Simulation summary

compound  symmetry  system  functional  remark  ΔEf [eV/atom]  measured
Cu2SnBi  P-6m2, No. 187  -  PET-OMat-S (machine-learned potential)  -  0.06  -
NbSnS4  C2/m, No. 12  -  optB88-vdW  doubtful: it includes the strain energy of another functional's geometry  -0.79  -
Ni2Cu3  C2/m, No. 12  -  MACE-MPA-0 (machine-learned potential)  -  0.02  -
1H-CaAlSi  P-6m2  -  DFT (PBEsol)  -  -0.40  -
Ga2AlP2As  Imm2, No. 44  -  PET-OMat-S (machine-learned potential)  -  -0.44  -
W3S4Se2  Cm, No. 8  -  PET-OMAD-S (machine-learned potential)  doubtful: it includes the strain energy of another functional's geometry  -0.80  -
InGaSTe  C2  -  DFT (PBEsol)  -  -0.34  -
HfSnTe3S  Pm, No. 6  -  LAK  doubtful: it includes the strain energy of another functional's geometry  -0.62  -
GeBi2Se2Te2  Pmm2, No. 25  -  MACE-MPA-0 (machine-learned potential)  -  -0.15  -
Y2Sc2InN5  R-3m, No. 166  -  rSCAN  doubtful: it includes the strain energy of another functional's geometry  -1.65  -
InGa2Al3As2P4  Cm, No. 8  -  PBE+D4  -  -0.41  -
YGa3  P6_3/mmc, No. 194  -  DFT (PBE)  doubtful: it includes the strain energy of another functional's geometry  -0.53  -
W3Fe3Ge2  Pmmm, No. 47  -  SevenNet-0 (machine-learned potential)  doubtful: it relaxed to a cell whose proportions differ from the given one's by over 8%  0.01  -
Zr4AlPb  P-6m2, No. 187  -  DFT (PBE)  doubtful: it includes the strain energy of another functional's geometry  -0.25  -
KCu3S2  C2/m  -  PET-OMAD-S (machine-learned potential)  -  -0.50  -
SnGeBi2Sb2Te8  -  two-dimensional crystal  DFT (PBE)  -  -0.17  -
Na6AuCuO4  Cmmm  -  r2SCAN meta-GGA  -  -1.22  -
Ge9Si  R3m, No. 160  -  r2SCAN+D3(BJ)  -  0.01  -
YCo2Ni2B  C222, No. 21  -  SevenNet-l3i5 (machine-learned potential)  -  -0.40  -
NbMoN2  P-6m2, No. 187  -  DFT (PBEsol)  -  -0.83  -
In6Te3Se2S  Cm, No. 8  two-dimensional crystal, 1-layer slab  PBE+D3(BJ)  -  -0.31  -
Zn2SnGeO6  R3, No. 146  -  DFT (PBEsol)  -  -1.50  -
C54 titanium disilicide  Fddd, No. 70  -  SevenNet-l3i5 (machine-learned potential)  -  -0.58  formation enthalpy = -42.9 kcal/mol (orthorhombic)
WMoS4  Pm  -  DFT (PBE)  doubtful: it includes the strain energy of another functional's geometry  -0.83  -